Calculated properties

| crystal | case | theory | remark | electronic free energy relative to its polar form with 10×10¹³ holes per cm² [meV per 10-atom cell] | electronic free energy relative to its polar form with 3×10¹³ holes per cm² [meV per 10-atom cell] | electronic free energy relative to its polar form with 1×10¹³ holes per cm² [meV per 10-atom cell] | electronic free energy relative to its polar form with no carriers [meV per 10-atom cell] | electronic free energy relative to its polar form with 1×10¹³ electrons per cm² [meV per 10-atom cell] | electronic free energy relative to its polar form with 3×10¹³ electrons per cm² [meV per 10-atom cell] |
|---|---|---|---|---|---|---|---|---|---|
| a CuInP2S6-type monolayer of CuGaP2Se6 at the transition state of uniform polarization reversal | the polar form is taken with its dipole pointing up, doped by two symmetric gates, carriers at 300 K, atoms held fixed | r²SCAN+rVV10 | not checked against measurements | -73.88 | 35.47 | 71.23 | 89.82 | 90.09 | 86.83 |